Computed values

Compound, Symmetry, System, Functional, Remark, Result, experiment
Ba2Ho(BO3)2Cl, P21/m, absolute temperature 300 K, DFT-r2SCAN, -, frequency at which the normalised accumulated lattice thermal conductivity reaches 50% 44 cm-1; frequency at which the normalised accumulated lattice thermal conductivity reaches 90% 164 cm-1, -
BaLaCuSe3, Pnma, -, r2SCAN+rVV10, -, one-dimensional rms displacement of Ba atoms at 0 K 0.041 Å; one-dimensional rms displacement of La atoms at 0 K 0.036 Å; one-dimensional rms displacement of Cu atoms at 0 K 0.054 Å; one-dimensional rms displacement of Se atoms at 0 K 0.043 Å, -
NaZnP, P4/nmm, -, DFT-r2SCAN, -, vibrational free energy at 50 K 32 meV per atom; vibrational free energy at 100 K 29 meV per atom; vibrational free energy at 200 K 12 meV per atom; vibrational free energy at 298 K -17 meV per atom; vibrational free energy at 600 K -146 meV per atom; vibrational free energy at 1000 K -377 meV per atom, -
LiSrBS3, Pnma, -, DFT-r2SCAN, has imaginary modes, electronic contribution to the dielectric constant 4.30; refr. index 2.07; birefringence δ 0.129; sub-bandgap reflectance 0.122; αel 15.2 Å³ per formula unit; highest polar LO phonon frequency 868 cm-1, -
KYSiS4, P21, -, DFT-r2SCAN, -, NN Si–S separation 2.10 Å; NN Y–S separation 2.77 Å; NN K–S separation 3.22 Å, -
strontium selenite, P21/m, electrons as charge carriers, r2SCAN+SOC, -, maximum power factor divided by relaxation time at 300 K 12 ×10¹⁰ W/(m K² s); maximum power factor divided by relaxation time at 600 K 25 ×10¹⁰ W/(m K² s); maximum power factor divided by relaxation time at 900 K 36 ×10¹⁰ W/(m K² s), -
indium gallium zinc oxide, R3m, -, DFT-r2SCAN, -, electronic contribution to the dielectric constant 4.08; lattice contribution to the static dielectric constant 6.51; refr. index 2.02; birefringence δ 0.011; sub-bandgap reflectance 0.114; αel 9.86 Å³ per formula unit, ZnInGaO4 (phase not stated): electronic permittivity 3.6
Hf2V3Co, R-3m, -, PBEsol+SOC, -, electron–phonon mass-enhancement parameter λ 0.28; relative contribution of the three lowest phonon branches to λ 22 %; superconducting Tc 0.00 K; superconducting critical temperature Tc (anisotropic calculation) 0.00 K; electronic specific heat coefficient γ including electron-phonon enhancement 12 mJ/(K² mol of formula units); DOS at EF summed over both spin channels 0.64 per eV per atom, -
LaAsP4, P21/m, electrons as charge carriers, HSE06+SOC, -, S at carrier concentration 1e+18 cm⁻³ and T = 900 K -254 μV K⁻¹; S at carrier concentration 1e+19 cm⁻³ and T = 900 K -332 μV K⁻¹; S at carrier concentration 1e+20 cm⁻³ and T = 900 K -172 μV K⁻¹, -
Co7Ir, Fm-3m, -, DFT-r2SCAN, -, one-dimensional rms displacement of Co atoms at 298 K 0.066 Å; one-dimensional rms displacement of Ir atoms at 298 K 0.053 Å, -
CdZn3O4, P3m1, -, DFT-r2SCAN, -, formation energy -1.49 eV/atom, -
K2PaSe3, C2/m, at 300 K, r2SCAN+rVV10, -, frequency at which the normalised accumulated lattice thermal conductivity reaches 50% 38 cm-1; frequency at which the normalised accumulated lattice thermal conductivity reaches 90% 93 cm-1, -
Na2CuP, Cmcm, -, DFT-r2SCAN, -, average self-force constant of Na 34 N/m; average self-force constant of Cu 106 N/m; average self-force constant of P 124 N/m, -
SbO2F, Cc, absolute temperature 600 K, DFT-r2SCAN, -, "κL,a 6.5 W m⁻¹ K⁻¹; κL along b 4.7 W m⁻¹ K⁻¹; lattice thermal conductivity κl in the c direction 5.5 W m⁻¹ K⁻¹", -
ZnAlON, Pca21, -, DFT-r2SCAN, -, electronic contribution to the dielectric constant 4.11; lattice contribution to the static dielectric constant 4.57; refr. index 2.03; birefringence δ 0.019; sub-bandgap reflectance 0.115; αel 5.35 Å³ per formula unit, -
Ba5Cr3O12F, P63, -, r2SCAN+U and HSE06, -, electronic contribution to the dielectric constant 3.26; refr. index 1.81; birefringence δ 0.022; sub-bandgap reflectance 0.082; αel 37.8 Å³ per formula unit; highest polar LO phonon frequency 890 cm-1, -